Computed values

formula; system; theory; remark; ⁶⁷Zn quadrupole coupling C_Q (eQV_zz/h) [MHz]
InGaZnO₄ (amorphous, low density, 5.53 g/cm³); Zn atom (bonded to 5 O at 1.95 to 2.20 Å), defect-free, quenched sample 5; HSE06 on r2SCAN geometries; "such values missed their lab check; a learned potential made the glass"; -23.5